Task: estimate the HSE06+D3 result for AlSe (#160).
Answer: theoretical E$_{g}$ (direct) 3.06 eV, theoretical band gap including spin-orbit coupling 1.68 eV, theoretical density 3.68 g/cm3 and E$_{compound}$ − E$_{competing}$ phases 40 meV/atom

Task: estimate the r²SCANh result for SnGa$_{8}$Zn$_{12}$Cd$_{3}$Ag$_{8}$S$_{32}$ (#1).
Answer: volume per atom 21.4 Å^3/atom

Task: estimate the r²SCAN0 result for ZrPbO$_{3}$ (#38).
Answer: net spin moment 0.00 μB per atom

Q: What does r2SCAN give for UHf4N5 (R-3m)?
A: The B$_{0}$ is 255 GPa.

Task: estimate the r2SCAN result for CdAgAsO$_{4}$ (#62).
Answer: theoretical density 5.98 g/cm3, E$_{compound}$ − E$_{competing}$ phases 12 meV/atom and atomization energy per atom 3.77 eV atom⁻¹

Task: estimate the r2SCAN result for the (110) facet of TaTl$_{3}$Te$_{4}$ (#217) (slab: large).
Answer: ΔE_H* (r2SCAN) 1.08 eV, r2SCAN-calculated adsorption energy E$_{ads}$ for CO -0.53 eV and difference in adsorption energy (H minus CO) at the r2SCAN level 1.60 eV

Task: estimate the r2SCAN result for the (010) facet of Cu$_{4}$Ca$_{3}$ (#63).
Answer: work function 2.40 eV

Q: What does r2SCAN give for FeThC (#131)?
A: The net spin moment is 0.00 μB per atom.

Task: estimate the r²SCAN+rVV10 result for the (20$\bar{2}$1) facet of Cu$_{3}$Pt$_{2}$Lu (#191).
Answer: work function 4.26 eV

Task: estimate the r²SCAN+rVV10 result for the (01-12) surface of GeTe2 (P-3m1).
Answer: work function 5.18 eV

Task: estimate the r2SCAN result for the (0001) facet of Hf$_{2}$CBi (#194) (remark: on the Hf side of (0001), next to Hf).
Answer: NH$_{3}$ dissociation barrier relative to the adsorbed molecule at the r2SCAN level 0.43 eV, r2SCAN dissociative adsorption energy of NH$_{3}$ (adjacent fragments) -3.47 eV and E$_{TS}$ for NH$_{3}$ dissociation in r2SCAN -0.663 eV

Q: What does r²SCAN+rVV10 give for Al2SiTe (I-42d)?
A: The heat of formation is -0.18 eV atom⁻¹.

Q: What does r2SCAN give for the (331) facet of PdNa$_{3}$ (#225)?
A: The work function is 2.59 eV.

Q: What does r2SCAN give for Al$_{18}$Cu$_{18}$Cr$_{17}$ (#99) (nonmagnetic calculation)?
A: The heat of formation is -0.07 eV atom⁻¹.

Task: estimate the r²SCAN, against HSE06's band edges result for a magnesium interstitial defect ($\mathrm{Mg_{i}}$) in TiLu$_{2}$O$_{5}$ (#63).
Answer: min(E$_{T}$ − E$_{V}$, E$_{C}$ − E$_{T}$) for the deepest defect level 0.93 eV

Q: What does the study of a defect (r²SCAN, against HSE06's band edges) give for substitutional carbon on the phosphorus site ($\mathrm{C_{P}}$) in CdMgGe$_{2}$P$_{4}$ (#82)?
A: The E$_{form}$ (mid-gap Fermi level, growth conditions favoring the defect) is 2.21 eV and the E$_{form}$ (lowest-energy defect site, midgap E$_{F}$, growth conditions favouring the defect) is 2.21 eV.